Calculated properties

Calculations on a surface Ni atom (bonded to 9 Ni, and to Mo of the adsorbate; level with the adsorbate-free surface's top heavy atom) beside the adsorbed product of the step MoO2Cl2 → MoO2Cl* + Cl* on adsorbate-free Ni (111) facet (at a coverage of 1.20/nm²) with RPBE ΔSCF on r2SCAN+rVV10 geometries (remark: its lab check passed, but had no case like this; its calibration, in a metal, may not carry over; the product may have lower forms; about the mean of a spin-split line) yield a Ni 2p3/2 BE (vs. EF, one-point calibration to experiment) of 852.52 eV. With RPBE ΔSCF on r2SCAN+rVV10 geometries, we obtain for a surface Ni atom (bonded to 6 Si, and to Ti of the adsorbate; 1.5 Å below the adsorbate-free surface's top heavy atom; one of 2 alike) beside intact adsorbed TiI4 on clean (010) face of orthorhombic NiSi (Pnma, shortest axis b) (at a coverage of 0.89/nm²) (remark: its lab check passed, but had no case like this; the thin slab distorts; the surface is metastable, as it has a lower form; partly dissociated, with a bond stretched by over 18%; its calibration, in a metal, may not carry over; at best metastable, as a reacted form is lower) a Ni 2p3/2 BE (vs. EF, one-point calibration to experiment) of 853.27 eV.